Simulation summary

The (0 1 1) face of orthorhombic MgPdTeO6 in Pnc2 was studied in r²SCAN (remark: may be polar), where its surface energy σ equals 1.57 J m-2.
Within r²SCAN+rVV10, the (1 0 0) face of triclinic Sr16Ge3As2Te7 in P1 (remark: may be polar) is found to have a surface energy σ of 0.74 J m-2.
The (001) surface of Mn2Sc3AlO8 in P21/m was studied in r²SCAN+U, where its surface energy σ equals 0.63 J m-2.
The (2-1-13) face of trigonal Li3Ag2AuGa6O12 in P-31m was studied in r²SCAN (remark: may be polar), where its surface energy σ equals 1.13 J m-2.